[r²SCAN+rVV10] UEuTe4 in #44: theoretical bandgap = 0.00 eV
[HSE] IrCo3 in #187: theoretical bandgap = 0.00 eV
[r²SCAN] AgPuRuO6 in C2/c: theoretical bandgap = 0.00 eV
[HSE] triclinic N2H8Mo4O13: theoretical bandgap = 4.60 eV
[HSE] VTl2F6 in #12: theoretical bandgap = 3.05 eV
[HSE] Au2RbF8 in #2: theoretical bandgap = 0.43 eV
[HSE] KCu2P2S6 in C2/m: theoretical bandgap = 0.44 eV
[HSE] MnCu2SiS4 in #121: theoretical bandgap = 2.86 eV
[HSE] Pa2TlRb3Se6 in #12: theoretical bandgap = 1.95 eV
[r²SCAN+rVV10] Zn2Y5Te2 in #63: theoretical bandgap = 0.00 eV
[HSE] RhCaP in #14: theoretical bandgap = 0.00 eV
[HSE] Hf3Ba4O10 in #139: theoretical bandgap = 5.19 eV
[HSE] BiCoAs in #14: theoretical bandgap = 0.00 eV
[HSE] Sm3Pm2CeN6 in #12 (remark: 4f levels left out): theoretical bandgap = 0.00 eV
[HSE] RbMgAuTe2 in Cmme: theoretical bandgap = 2.77 eV
[HSE] SnTi4ON2 in #187: theoretical bandgap = 0.00 eV
[HSE] ZnTbPO in #166 (remark: 4f levels left out): theoretical bandgap = 2.03 eV
[HSE] NbFeO3F in #11: theoretical bandgap = 2.74 eV
[HSE] CuAgF3 in #194: theoretical bandgap = 2.83 eV
[HSE] Nb2TaCaO8 in #65: theoretical bandgap = 0.68 eV
[r²SCAN+rVV10] SrTlSCl in #160: theoretical bandgap = 3.08 eV
[HSE] NiKBr3 in #62: theoretical bandgap = 3.43 eV
[r²SCAN] SnNi2Sc2 in #65: theoretical bandgap = 0.00 eV
[GW (G0W0@HSE06)] ordered Cd0.5Zn0.5SnSb2 in #82: theoretical bandgap = 0.35 eV
[HSE] CrVO5 in Pnma: theoretical bandgap = 2.32 eV
[HSE] Sc6BiAs3P2 in C2/m: theoretical bandgap = 0.00 eV
[HSE] PtAc2LiO6 in #14: theoretical bandgap = 0.63 eV
[HSE] ZrU2Li2S6 in #12: theoretical bandgap = 0.18 eV
[HSE] TaFeLi4O6 in #5: theoretical bandgap = 3.86 eV
[GW (G0W0@r²SCAN)] ordered HgGe0.5Si0.5P2 in #82: theoretical bandgap = 1.38 eV
[HSE] PtK2 in #225: theoretical bandgap = 2.24 eV
[HSE] colemanite (CaB3O4(OH)3·H2O): theoretical bandgap = 7.61 eV